Re3TiV2 (P4/mmm, no. 123) was studied in r2SCAN meta-GGA, where its average Bader volume of Ti equals 8.8 Å³, its average Bader volume of V equals 9.1 Å³ and its average Bader volume of Re equals 19.3 Å³.
Within r2SCAN+rVV10, SbOF3 (P-1) is found to have an average Bader volume of Sb of 8.8 Å³, an average Bader volume of O of 15.4 Å³ and an average Bader volume of F of 15.0 Å³.
Within r2SCAN meta-GGA, CoTiZn (Cmcm, no. 63) is found to have an average Bader volume of Ti of 10.4 Å³, an average Bader volume of Co of 16.1 Å³ and an average Bader volume of Zn of 13.5 Å³.
C13H13BrN2O2 (P2_1, no. 4) was studied in r2SCAN+rVV10, where its average Bader volume of C equals 9.1 Å³, its average Bader volume of H equals 6.0 Å³, its average Bader volume of O equals 15.5 Å³, its average Bader volume of N equals 18.0 Å³ and its average Bader volume of Br equals 35.3 Å³.
Within r2SCAN+U, RbZnPuF6 (Imma) is found to have an average Bader volume of Rb of 26.7 Å³, an average Bader volume of Zn of 9.0 Å³, an average Bader volume of Pu of 18.2 Å³ and an average Bader volume of F of 15.2 Å³.
C22H18N4O2S2 (P-1, no. 2) was studied in r2SCAN+rVV10, where its average Bader volume of C equals 10.1 Å³, its average Bader volume of H equals 5.6 Å³, its average Bader volume of O equals 17.9 Å³, its average Bader volume of N equals 13.0 Å³ and its average Bader volume of S equals 31.4 Å³.
C6H10Ba2O12S2 (P2_1/m, no. 11) was studied in r2SCAN+rVV10, where its average Bader volume of Ba equals 23.7 Å³, its average Bader volume of H equals 2.8 Å³, its average Bader volume of C equals 9.9 Å³, its average Bader volume of O equals 16.6 Å³ and its average Bader volume of S equals 5.2 Å³.
Within r2SCAN+rVV10, AgSn3Se4 (I4/mmm) is found to have an average Bader volume of Ag of 20.2 Å³, an average Bader volume of Sn of 21.8 Å³ and an average Bader volume of Se of 28.0 Å³.
HfRa2S2Se2 (I4/mmm, no. 139) was studied in r2SCAN+rVV10, where its average Bader volume of Ra equals 31.1 Å³, its average Bader volume of Hf equals 12.3 Å³, its average Bader volume of Se equals 40.3 Å³ and its average Bader volume of S equals 26.4 Å³.
Within r2SCAN+rVV10, F2O2Rb (P-1, no. 2) is found to have an average Bader volume of Rb of 25.7 Å³, an average Bader volume of O of 12.7 Å³ and an average Bader volume of F of 17.0 Å³.
Within r2SCAN+rVV10, CsKSe2SiTe (P-1, no. 2) is found to have an average Bader volume of Cs of 39.9 Å³, an average Bader volume of K of 23.2 Å³, an average Bader volume of Si of 11.5 Å³, an average Bader volume of Te of 46.5 Å³ and an average Bader volume of Se of 45.8 Å³.
CaIn3Rh4 (P4/mmm, no. 123) was studied in r2SCAN meta-GGA, where its average Bader volume of Ca equals 11.2 Å³, its average Bader volume of Rh equals 19.3 Å³ and its average Bader volume of In equals 15.8 Å³.
Within r2SCAN meta-GGA, Ga8PtZn2 (C2/m, no. 12) is found to have an average Bader volume of Pt of 21.9 Å³, an average Bader volume of Zn of 14.9 Å³ and an average Bader volume of Ga of 18.2 Å³.
SnSbBS4 (P21) was studied in r2SCAN+rVV10, where its average Bader volume of Sn equals 24.5 Å³, its average Bader volume of Sb equals 24.1 Å³, its average Bader volume of B equals 3.9 Å³ and its average Bader volume of S equals 27.8 Å³.
LiPbPd2 (Fm-3m, no. 225) was studied in r2SCAN meta-GGA, where its average Bader volume of Li equals 3.4 Å³, its average Bader volume of Pd equals 21.1 Å³ and its average Bader volume of Pb equals 20.9 Å³.
O3Pb2 (R-3c, no. 167) was studied in r2SCAN meta-GGA, where its average Bader volume of Pb equals 17.2 Å³ and its average Bader volume of O equals 13.6 Å³.